{"formula": "ScTi₂BiO₆", "sg": "I4mm", "xc": "WC", "magnetization M [μB/atom]": 0.17}
{"formula": "Pb₂FeSbO₆", "sg": "Fm3̄m", "xc": "LDA", "remark": "not the ground state", "magnetization M [μB/atom]": 0.49}
{"formula": "rhombohedral BFO", "case": "strained +5.4% in shear between [0001] and [112̄0]", "xc": "r2SCAN", "magnetization M [μB/atom]": 0.00, "expt.": "BiFeO3 (perovskite): saturation moment per atom = 0.01 μB (in a saturating field, 5 K, weak ferromagnetism of canted antiferromagnet, epitaxial film, SQUID magnetometry)"}
{"formula": "MnCoGe", "sg": "P6₃/mmc", "xc": "LDA", "magnetization M [μB/atom]": 0.88, "expt.": "saturation moment per atom = 0.92 μB (Ni2In type, approximate)"}
{"formula": "SrCu3Ge4O12", "sg": "Im-3", "xc": "LDA", "magnetization M [μB/atom]": 0.15}
{"formula": "Cs₂RuCl₅Br", "sg": "I4mm", "case": "uniaxial strain ε = +1.5% along [100]", "xc": "AM05", "magnetization M [μB/atom]": 0.22}
{"formula": "CoCu5Al4", "sg": "P3m1", "xc": "HSE06", "remark": "doubtful: the run may have ended in a false, metastable or unconverged electronic or spin state", "magnetization M [μB/atom]": 0.21}
{"formula": "plutonium oxyfluoride", "sg": "P4/nmm", "xc": "PBEsol", "magnetization M [μB/atom]": 1.67}
{"formula": "Ba₂MnZn₂As₂O₂", "sg": "I4/mmm", "case": "collinear AFM, moments changing sign from one (110) plane to the next", "xc": "HSE06", "magnetization M [μB/atom]": 0.00}
{"formula": "NaReF₆", "sg": "Fm3̄m", "xc": "SCAN+rVV10", "magnetization M [μB/atom]": 0.25}
{"formula": "NpCo2", "sg": "Fd-3m", "case": "+2.25% biaxial strain in the (001) plane, other dimensions held", "xc": "r2SCAN", "magnetization M [μB/atom]": 0.62}
{"formula": "CaMnO2", "sg": "P4/mmm", "case": "spins up-up-down-down", "xc": "r2SCAN", "magnetization M [μB/atom]": 0.00}
{"formula": "U₂RhC₂", "sg": "I4/mmm", "xc": "PBEsol+SOC", "remark": "doubtful", "magnetization M [μB/atom]": 0.17}
{"formula": "V2Sn3Se10", "sg": "P-3m1", "xc": "M06-SX", "magnetization M [μB/atom]": 0.13}
{"formula": "CuGa₄MnSe₈", "sg": "R3m", "case": "+4.5% (0001) biaxial strain", "xc": "r2SCAN", "magnetization M [μB/atom]": 0.28}
{"formula": "SrVO2H", "sg": "P4/mmm", "xc": "HSE06", "magnetization M [μB/atom]": 0.00}
{"formula": "V₃Se₄", "sg": "P1̄", "xc": "PBEsol", "magnetization M [μB/atom]": 0.00}
{"formula": "UPdGa", "sg": "P6̄2m", "xc": "r2SCAN", "magnetization M [μB/atom]": 0.83}
{"formula": "TaFe4Hg", "sg": "F-43m", "xc": "TPSS", "magnetization M [μB/atom]": 1.16}
{"formula": "CsCrTe₂", "sg": "R3m", "case": "+1% (0001) biaxial strain", "xc": "PBEsol", "magnetization M [μB/atom]": 0.75}
{"formula": "TiAl₃N₄", "sg": "Pm3̄m", "case": "constrained to the Al₃InN₄ lattice", "xc": "TASK", "magnetization M [μB/atom]": 0.07}
{"formula": "MgMnCu₂N", "sg": "P4/mmm", "xc": "OFR2", "remark": "not the ground state", "magnetization M [μB/atom]": 0.54}
{"formula": "SmSnO", "sg": "P4/nmm", "xc": "SCAN+rVV10", "magnetization M [μB/atom]": 1.75}
{"formula": "α-oxygen", "case": "-3% (100) biaxial strain", "xc": "rVV10", "magnetization M [μB/atom]": 1.00}
{"formula": "MnCo₄Ge₆", "sg": "I4̄2m", "xc": "GAM", "magnetization M [μB/atom]": 0.46}
{"formula": "Ti₂FeIr₂CuGa₂", "sg": "P4̄m2", "case": "-1.5% (001) biaxial strain", "xc": "PBEsol", "magnetization M [μB/atom]": 0.02}
{"formula": "EuHg", "sg": "Pm3̄m", "xc": "PBEsol", "magnetization M [μB/atom]": 3.50}
{"formula": "VPtSe₄", "sg": "C2/m", "case": "constrained to the MnPtSe₄ lattice", "xc": "HSE06", "magnetization M [μB/atom]": 0.25}
{"formula": "PuCo₃", "sg": "R3̄m", "case": "+1% (0001) biaxial strain", "xc": "PBEsol", "remark": "doubtful", "magnetization M [μB/atom]": 0.41}
{"formula": "CrAsSe", "sg": "Pca2₁", "case": "AFM ↑↑↓↓", "xc": "PBEsol", "magnetization M [μB/atom]": 0.00}
{"formula": "TiMnRh₂", "sg": "P4/mmm", "case": "constrained to the ScMnRh₂ lattice", "xc": "r2SCAN+SOC", "magnetization M [μB/atom]": 1.23}
{"formula": "KCdCrBr₆", "sg": "P312", "xc": "SCAN", "magnetization M [μB/atom]": 0.33}